Formula	Symmetry	Case	Theory	Remark	Result
Na2Ti2Sb2O	I4/mmm	-	SCAN	-	density of states within about 0.4 eV of the Fermi energy 0.447 states/eV per atom
Hg2As3I	C2/c, monoclinic	(001) slab, 4.2-Å-thick slab	PBEsol	-	E_vac − E_VBM 5.1 eV
AlGaInAs3	-	(10-10) film, roughly 7 angstroms thick, using the ordered phase's crystallographic axes	HSE03	-	computed direct band gap 1.441 eV
AgCd2AlTe4	Pmm2	Bi substituting for Te (next to 1 Ag, 1 Al and 2 Cd), 1 in 16	PBE+D4	doubtful	density of states within about 0.4 eV of the Fermi energy 0.128 states/eV per atom